First-principles data

3C-silicon carbide (#216), Co$_\text{Si}$, 3C polytype, charge -1, spin 2, about D2d symmetry, nucleus: Co with 4 C at 1.99 Å, part of the defect and with the most spin by HSE06 (remark: not checked against measurements) → quadrupolar coupling constant C$_{Q}$ of ⁵⁹Co 185 MHz, η$_{EFG}$ 0.00
gaseous GaF, name: gallium monofluoride by binary-encounter-Bethe (BEB) theory on G0W0 levels//ωB97X-D3(BJ) (remark: not checked against measurements) → electron-impact ionisation rate coefficient for Maxwellian electrons at kT = 2 eV 9e-17 m³/s, electron-impact ionisation rate coefficient for Maxwellian electrons at kT = 3 eV 7.7e-16 m³/s, electron-impact ionisation rate coefficient for Maxwellian electrons at kT = 5 eV 5.1e-15 m³/s, electron-impact ionisation rate coefficient for Maxwellian electrons at kT = 10 eV 2.7e-14 m³/s
bare Ge(100), with buckled dimers (p(2×2)), F atom (in F2S; bonded to S; one of 2 alike) of reacted SF4 (split into F2S (on Ge) and 2 × F (on Ge)), coverage 0.78 per nm² by r2SCAN ΔSCF on r2SCAN+rVV10 geometries (remark: not checked against measurements; other products may be lower) → initial-state F 1s core-level shift vs. F bonded to S in gas-phase SF$_{4}$, averaged over 4 such atoms 0.39 eV
isolated He atom on free-standing pristine single-layer 1H-MoTe$_{2}$, permeation TS by r2SCAN+rVV10 → largest atomic shift in the 2D host lattice 0.23 Å, distortion energy of the sheet 0.67 eV, net magnetic moment 0.00 μ_B, max. antiparallel local moment (PAW sphere, absolute value) 0.57 μ_B, largest site-projected magnetic moment, absolute value within its PAW sphere 0.57 μ_B
aqueous [Co(C2H8N2)(OH)(H2O)3]²⁺, octahedral, singlet, ligand bound by 2 amine N; ligand, in any protonation state: ethylenediamine by B3LYP-D4/C-PCM with no outer waters → d(O–H) of the most positively charged hydrogen 0.973 Å, zero-point energy 550.3 kJ/mol, number of atoms directly bonded to the cobalt atom 6
fluorinated α-Al$_{2}$O$_{3}$(0001), 15.3 F nm⁻² in bridging sites, recoil ejection of Al from the surface, Al sitting 2.89 Å below the top atom, 6-fold coordinated to substrate O, kicked straight out along the normal, lateral cell area 1.37 nm², 0 K by RPBE on r2SCAN geometries (remark: not checked against measurements) → energy cost of removing a neutral aluminum atom with all atomic positions fixed 15.77 eV
conversion of surface-bound CH$_{3}$OH to surface-bound CH$_{3}$O and one H adatom on Ru(0001) with acac preadsorbed at an areal density of 2.5 nm⁻², 1.59 nm² cell, acac: acetylacetonate by RPBE//rev-vdW-DF2 (remark: any barrier to entering the layer is left out) → apparent activation energy relative to the gas-phase reactant 1.68 eV
gas-phase proton-transfer reaction SnCl$_{2}$ + CH$_{3}$SH → Sn(CH$_{3}$S)Cl + HCl by ωB97X-D3(BJ) → length of the reacting Sn–Cl bond in the first reactant 2.35 Å, Mayer bond order (MBO) of the reactive Sn–Cl bond in the first reactant 1.01, Hirshfeld stockholder charge of the first reactant's tin atom 0.49 e, length of the reacting H–S bond in the second reactant 1.34 Å, Mayer bond index for the H-S bond that reacts in the second reactant 0.98
clean monoclinic ZrO$_{2}$($\bar{1}$11) surface, N atom (bonded to 2 C and Ta, and to Zr of the surface; one of 2 alike) of intact adsorbed Ta(NMe2)5, surface coverage 0.75 nm⁻² by HSE06 ΔSCF on r2SCAN+rVV10 geometries (remark: its lab check passed, but had no case like this; partly dissociated, with a bond stretched by over 18%) → BE(N 1s) relative to E$_{vac}$ of the surface prior to adsorption (single-line experimental calibration) 402.73 eV
Co_6 supported on non-terminated Si(100) with a p(2×2) buckled-dimer structure, lowest-energy structure found, unreacted with the surface by r2SCAN+rVV10 (remark: this method missed its lab check; an atom lies within the surface; a larger cell may hold a lower, longer shape; rests on an intact structure that is metastable against reacting with the surface; its magnetic state differs between methods; the reference is hcp Co, though this method puts fcc lower) → energy per atom relative to the bulk metal 0.54 eV
amorphous indium gallium oxide (2:1 In:Ga) with one O replaced by F, at an O position whose bonds measured 1.87 and 1.89 Å to Ga and 2.41 and 2.47 Å to In before the defect was created by HISS (remark: a learned potential made the glass; not checked against measurements; one site in one model; includes a lasting rearrangement of the glass) → Fermi level, counted upwards from the conduction band minimum, at which the ion takes two electrons and parts into a neutral O vacancy and a distant ion (charge +1) 0.74 eV
Ga$_{2}$O$_{3}$ in the amorphous phase, Ga atom (bonded to 5 O; 3.79 Å from the defect) at interstitial H (charge -1; as H on metal; nearest metals Ga at 1.6 Å, Ga at 2.8 Å, Ga at 2.9 Å, Ga at 3.0 Å and Ga at 3.2 Å) by r2SCAN (remark: not checked against measurements; a learned potential made the glass; usually not the lowest form at this charge; without the cell's charged background, about 0.2 eV higher per unit of positive charge; with the core hole its sign may differ) → initial-state Ga 1s core-level shift (CLS) from the mean Ga binding energy in the defect-free film -0.16 eV, defect-induced initial-state shift in the Ga 1s binding energy of the same atom -0.24 eV